When Pt7SnSb2 [I4/mmm] is calculated with PBEsol, the heat of formation is -0.31 eV atom⁻¹.
We ran PBEsol on SrMg3La2 [P4/mmm] and found that its heat of formation is -0.08 eV atom⁻¹.
When orthorhombic Ag2CdGeSeTe3 [No. 40] is calculated with vdW-DF-cx (remark: doubtful: it includes the strain energy of another functional's geometry), the heat of formation is -0.06 eV atom⁻¹.
We ran TM on SnHgS2 [P-1] (remark: doubtful: it includes the strain energy of another functional's geometry) and found that its heat of formation is -0.32 eV atom⁻¹.